Calculated properties

DFT-r2SCAN predicts that an O atom (bonded to 1 In, 2 Ga and 1 Zn; 3.08 Å from the defect) at an O vacancy holding one H (charge +1; as H on metal; the missing O was bonded to 2 In, 1 Ga and 1 Zn; nearest metals Ga at 1.8 Å, In at 2.2 Å, In at 2.6 Å, Zn at 3.6 Å and Zn at 3.7 Å) in low-density a-InGaZnO4 (ρ = 5.53 g/cm³) (remark: not checked against measurements; a learned potential made the glass; includes a lasting rearrangement of the glass; without the cell's charged background, about 0.2 eV higher per unit of positive charge; with the core hole its sign may differ) has an O 1s binding energy shift in the initial-state approximation, relative to the O mean in the pristine film of 0.07 eV and an initial-state O 1s core-level binding energy shift relative to the same atom in the defect-free structure of -0.11 eV.

rev-vdW-DF2//r²SCAN+rVV10 predicts that the reaction Ru(chd)(CO)3 → Ru(chd)(CO)2* + CO (Ru(chd)(CO)3 = tricarbonyl(1,3-cyclohexadiene)ruthenium) at a full inhibitor layer of (dimethylamino)trimethylsilane (bound by SiMe3(NMe2) + H* → SiC3H9* + C2H7N; 0.7 per nm²) on amorphous SiO2 with a methylated surface, used as a model of SiOCH, having 2.8 Si-CH3 and 1.4 OH per square nanometer (1.45 nm² supercell) (remark: not checked against measurements; a product has no bond to the surface, and might desorb; one patch of a glass that a learned potential made; the slab may have a lower form) has an adsorbed-product state energy with respect to the isolated reactants of 1.16 eV and an E(separated products) − E(separated reactants) of 1.35 eV.

r²SCAN+rVV10 predicts that Hf(OiPr)4 adsorbed on bare Ru(0001) (non-dissociative adsorption, θ = 0.63 nm⁻²) has a net Bader charge of the adsorbate of -0.19 e and a change in work function on adsorption (ΔΦ) of -1.41 eV.

DFT-PBEsol predicts that the Σ43 (556)[1-10] symmetric tilt grain boundary in bcc Mo (remark: not checked against measurements) has an ideal work of separation of 4.71 J/m2.

DFT-HSE06 predicts that the (Ge(Al) + H(i)) complex in α-aluminum(III) oxide (lowest-energy configuration for each charge state) (remark: the supercell may bias an open shell's anisotropy; not checked against measurements) has a slope of defect formation energy vs. (001) biaxial tensile strain, charge state -1, Fermi level at VBM of -465 meV/% and a dE^f/dε under [100] uniaxial tension, charge state -1, E_F = E_V of -163 meV/%.

RPBE//rev-vdW-DF2 predicts that cyclo[CCCCHCH] adsorbed on Sc/Si-terminated ScSi(010) (axes c < a < b) (remark: the same calculation in rev-vdW-DF2 missed its lab check) has an E_f (vs. CH4(g), H2(g)) of 7.36 eV.

HSE06 ΔSCF on r²SCAN+rVV10 geometries gives a surface Hf atom (bonded to 6 O, and to Cl of the adsorbate; 1.7 Å below the adsorbate-free surface's top heavy atom; one of 2 alike) beside the adsorbed product of the step O-H* + HfCl4 → O-HfCl3* + HCl on hydroxylated monoclinic HfO2(-111), with 2.3 terminal OH and 2.3 bridging OH per nm² (coverage 0.76 per nm²) (remark: its lab check passed, but had no case like this; its calibration, in a metal, may not carry over; the product may have lower forms; less sure for a transition metal in a compound) a Hf 4f7/2 core-electron binding energy (CEBE) from the adsorbate-free substrate's vacuum level on a scale anchored to one measured line of 21.46 eV.